First-principles data

## ScGaAl2N4 (Pm)
MACE-MPA-0 (machine-learned potential) results
formation energy: -1.23 eV/atom

## SiGe (R-3m)
LAK results
formation energy: 0.03 eV/atom

## Hg2MgZn3Se6 (Cc)
DFT (r2SCAN) results
remark: doubtful: it includes the strain energy of another functional's geometry
formation energy: -0.75 eV/atom

## Hg4S2SeTe (P3m1), P3m1 configuration, 20% heteroatomic pairs
DFT (PBE) results
remark: doubtful: it includes the strain energy of another functional's geometry
formation energy: -0.16 eV/atom

## WSnS4 (Cmmm)
PET-OMat-S (machine-learned potential) results
remark: doubtful: it relaxed to a cell whose proportions differ from the given one's by over 8%
formation energy: -0.23 eV/atom

## PbHgSeTe (P3m1)
DFT (LDA) results
remark: doubtful: it includes the strain energy of another functional's geometry
formation energy: -0.10 eV/atom

## SrNi5As3 (Cmcm)
DFT (PBE) results
formation energy: -0.52 eV/atom

## NbCl5 (Immm)
DFT (PBE) results
remark: doubtful: it includes the strain energy of another functional's geometry
formation energy: -0.88 eV/atom
experiment: NbCl5 (monoclinic, C2/m): formation enthalpy -797.5 kJ/mol (298 K)